Simulation summary

| crystal | space group | case | theory | remark | result |
|---|---|---|---|---|---|
| LaAu3 | No. 194 | - | HSEsol | - | bulk modulus K 95 GPa |
| YZn2Al2 | No. 139 | neutral Ne at an interstitial site (Ne_i), supercell size: 25 atoms, reference: pure elements | vdW-DF3-opt2 | doubtful: it includes the strain energy of another functional's geometry | energy of formation 4.01 eV |
| Ti3Ir2Ge3 | No. 189 | Al at the Ge position (Al_Ge), sublattice concentration 1/9 | LDA | - | DOS within ~0.4 eV of E_F 0.636 states/eV per atom |
| Au4Ag3Al | P4/mmm | neutral Au vacancy (13-fold site), 32-atom cell, from the pure elements | PET-OMat-S (machine-learned potential) | - | energy of formation 0.71 eV |
| AgAl | No. 12 | neutral O at an interstitial site (O_i), cell size N_atoms = 24 | GGA-PBEsol | - | DOS within ~0.4 eV of E_F 0.261 states/eV per atom |
| Zr4NiSn | No. 124 | neutral vacancy on the Ni sublattice (V_Ni), cell size N_atoms = 24 | GGA-PBEsol | - | DOS within ~0.4 eV of E_F 1.167 states/eV per atom |
| AuCu3-type YPd3(111) surface | - | 4.7 Å slab | PET-OMAD-S (machine-learned potential) | - | γ_surf 1.37 J/m^2 |
| La3AuZn2 | - | (110) film, about 8 Å thick | HSE12s+SOC | - | DOS within ~0.2 eV of E_F 0.877 states/eV per atom |
| Ag3Al(11-20) surface | No. 187 | 7.2 Å slab | EAM (force field) | - | γ_surf 1.09 J/m^2 |
| LaY3Cu4S4Te4 | No. 1 | - | HSE | - | density 6.083 g/cm³; avg. NN distance r_NN 2.504 Å; a 6.383 Å; unit-cell parameter b 7.417 Å; lattice constant c 7.505 Å; mean separation ⟨d⟩ between yttrium and its 4 closest neighbors 2.819 Å |
| Mo3S3Se2Te | No. 1 | neutral O at an interstitial site (O_i), supercell size: 36 atoms, reference: pure elements | SCAN+rVV10 | doubtful: it includes the strain energy of another functional's geometry | energy of formation 0.96 eV |
| Pt2Ag3 | R-3m | - | HSE12s | - | DOS within ~0.2 eV of E_F 0.311 states/eV per atom |